Calculated properties

r2SCAN predicts that monoclinic Fe2SbSe3 [Pm, No. 6] has a states at Fermi level with spin-orbit coupling of 0.56 per eV per atom.

r2SCAN predicts that monoclinic BiWSbO6 [C2, No. 5] has a field gradient Vzz (Bi) of -46.9 ×10²¹ V/m², a field gradient's asymmetry (Bi) of 0.16, a quadrupole coupling size (Bi) of 479 MHz, a highest NQR line (Bi) of 79.6 MHz, a field gradient Vzz (Sb) of -41.6 ×10²¹ V/m² and a field gradient's asymmetry (Sb) of 0.35.

r2SCAN gives tetragonal Sr2Ta2O5N [P4/mmm, No. 123] an interband ε2 (0.5 eV) of 0.95, an interband ε2 (0.75 eV) of 0.20, an interband ε2 (1 eV) of 0.05, an interband ε2 (1.25 eV) of 0.02, an interband ε2 (1.5 eV) of 0.01 and an interband ε2 (2 eV) of 0.13.

r2SCAN+rVV10 predicts that monoclinic Cs2Hg2ThS5 [P2/c, No. 13] has a volume of 30.5 Å³ per atom.

r2SCAN+rVV10 predicts that CsCl-type BaTe has a bulk over shear modulus of 1.95, a longitudinal sound speed of 3.23 km/s, a transverse sound speed of 1.78 km/s, a mean sound speed of 1.99 km/s, a Debye temperature of 177 K and a minimum lattice thermal conductivity of 0.34 W/(m K).

r2SCAN gives PdAuZn2 [Pmma] a volume of 14.8 Å³ per atom.

r2SCAN predicts that monoclinic Ba2CeThO6 [P21/c, No. 14] has a distance to the next valence band of 0.00 eV.

r2SCAN gives orthorhombic Ba3MgIn [Cmcm, No. 63] an interband ε2 (0.5 eV) of 51, an interband ε2 (0.75 eV) of 39, an interband ε2 (1 eV) of 30, an interband ε2 (1.25 eV) of 20, an interband ε2 (1.5 eV) of 15 and an interband ε2 (2 eV) of 12.

r2SCAN shifted to the HSE06 gap gives monoclinic Rb3NbF7 [Cm, No. 8] a refractive index at long wavelengths of 1.45, an electronic permittivity of 2.12, a refractive index at 589 nm of 1.47, a birefringence at long wavelengths of 0.007, a birefringence at 589 nm of 0.011 and an onset of direct absorption at 1 per μm of 4.66 eV.

r2SCAN gives tetragonal Y5Ga2Bi [I4/mcm, No. 140] a calculated band gap of 0.00 eV.

r2SCAN+rVV10 shifted to the HSE06 gap predicts that NaRaSb [P-62m] has a calculated onset above band gap of 0.09 eV, an onset of direct absorption at 10 per μm of 2.02 eV, a direct absorption at 589 nm of 12 per μm and an efficiency of an ideal solar cell 0.5 μm thick by direct absorption of 29.7 %.

r2SCAN gives recoil-free γ-ray resonance absorption by iridium-193 in hexagonal IrAl3 [P63/mmc, No. 194] an isomer shift against Ir metal (Ir) of 0.58 mm/s.